Sr4GeO3 (Cmcm) / r2SCAN meta-GGA / calculated density 4.84 g/cm³ / E_compound − E_competing phases 68 meV/atom / cohesive energy 4.79 eV/atom / electronic DOS g(E_F) 0.08 per eV per atom
TaScMn2O6 (R3) / r2SCAN+U / bulk modulus 180 GPa
Au2Ir2Ti3C2 (P-3m1), (0001) face / r2SCAN meta-GGA / WF 5.25 eV
Al2ZnGeAs4 (P-42m) / r2SCAN meta-GGA / calculated density 4.49 g/cm³ / E_compound − E_competing phases 24 meV/atom / cohesive energy 3.41 eV/atom
orthorhombic BeSiN2 (Pna21), (010) surface / HSE06, as a correction to r2SCAN / HSE06 depth of the valence band maximum below the vacuum level 7.58 eV / E_vac − E_C (HSE06) 1.08 eV
Cs2RbLuH6 (Fm-3m) / r2SCAN meta-GGA / bulk modulus 17 GPa
Pd6B (R-3) / r2SCAN meta-GGA / shear modulus 48 GPa / Young's modulus E 132 GPa
SnKSiP2 (C2/m) / r2SCAN+rVV10, with faces that a learned potential relaxed and DFT didn't / 5 nm particle formation energy from slabs optimized with a machine learning potential rather than DFT -0.279 eV/atom
Sc8CeGe2S8 (P2/m) / r2SCAN meta-GGA (remark: the magnetic order is undecided) / maximum local moment m_max 0.97 μ_B / net magnetization 0.03 T / magnitude of the spin polarization at the Fermi level 19 %
Zr5Ge2 (C2/c), (10-1) face / r2SCAN meta-GGA (remark: perhaps lowered by a distortion) / E_surf 1.89 J/m²
Ca5Sn2Te8 (Immm), neutral Ca vacancy / r2SCAN meta-GGA / change in total supercell magnetisation on introducing a vacancy 0.00 μ_B
Sn12EuSr3O16 (P-6) / r2SCAN meta-GGA / volume 18.1 Å³/atom
ThCo15Zn7CuS32 (R3m) / HSE06 hybrid DFT / theoretical bandgap energy 1.49 eV
Mn2SiO4 (Pnma) / HSE06 hybrid DFT / formation energy per atom -2.40 eV/atom [lab value: formation enthalpy = -413.5 kcal/mol, or -2.562 eV/atom (tephroite, 298 K)]
BaSrSi2N4 (Pbcm) / r2SCAN+rVV10 / bulk modulus 113 GPa
SnFe16Si15O48 (P1) / r2SCAN+U / bulk modulus 91 GPa